Simulation summary

With HSE06, we obtain for a Si dangling bond (backed by three Si) near the interface of HfO2/SiO2 on Si(001) (model 2) (at a depth of 0.6 Å in Si, measured from interface 4 between its lower (001) face and SiO2) (remark: one site in one model; shallow levels aren't counted) a stable charge with the Fermi level at the VBM of Si of 0.00 e and a stable charge with the Fermi level at the CBM of Si of -1 e. Calculations on a Si dangling bond (backed by three Si, a centre of the Pb family) near the interface of structural model 2 of the Si(111)/SiO2 interface (depth in Si = 1.6 Å, relative to interface 1) with HSE06 (remark: one site in one model; shallow levels aren't counted) yield a stable charge with the Fermi level at the VBM of Si of 1 e and a stable charge with the Fermi level at the CBM of Si of -1 e.